We ran GGA-PBEsol on Li4MgZnCd2As4 in I-42m and found that its cell volume per atom is 19.2 A^3/atom.
We ran r2SCAN+rVV10 on orthorhombic yttrium nickelate perovskite and found that its cell volume per atom is 10.4 A^3/atom.
When In7GaAl2P6As4 in C2 is calculated with PET-OMAD-S (machine-learned potential), the cell volume per atom is 24.9 A^3/atom.
We ran GGA-PBEsol on Y2GaTe in Cmcm and found that its cell volume per atom is 25.5 A^3/atom.
When Zr2CoNi in P21/m is calculated with EAM (force field) (remark: doubtful: it relaxed to a cell whose proportions differ from the given one's by over 8%), the cell volume per atom is 16.0 A^3/atom.
We ran MACE-MPA-0 (machine-learned potential) on La2CoAlO6 in R-3 and found that its cell volume per atom is 11.6 A^3/atom.
When Ge2Bi2Se5 in Cm is calculated with PET-OMAD-S (machine-learned potential), the cell volume per atom is 26.4 A^3/atom.
When antifluorite dimagnesium carbide is calculated with DFT-LDA, the cell volume per atom is 13.1 A^3/atom.
We ran MACE-MPA-0 (machine-learned potential) on Sc3HfO in Cm and found that its cell volume per atom is 18.9 A^3/atom.
When Y4CoNi2Ga in Pmm2 is calculated with PET-OMat-S (machine-learned potential), the cell volume per atom is 21.0 A^3/atom.
We ran HSE06+D3 on diphosphorus triselenide in P21/c and found that its cell volume per atom is 26.7 A^3/atom.
We ran r²SCAN on Hf3TiS4 in Fmm2 and found that its cell volume per atom is 16.6 A^3/atom.
When Ce4S5O3 in P-43m is calculated with SevenNet-0 (machine-learned potential), the cell volume per atom is 19.7 A^3/atom.
When HfBi2Sb in Cmc21 is calculated with r²SCAN, the cell volume per atom is 26.8 A^3/atom.
We ran EAM (force field) on Ta8Mo in I4/mmm and found that its cell volume per atom is 17.7 A^3/atom.
We ran r²SCAN on Ag5Cu4 in Fmmm and found that its cell volume per atom is 14.7 A^3/atom.